1. Cr3NaN [P-4m2]: HSE03 calculated energy band gap 0.0 eV
2. Na2Li2OSe [R3m]: SevenNet-0 (machine-learned potential) formation enthalpy -1.2 eV atom⁻¹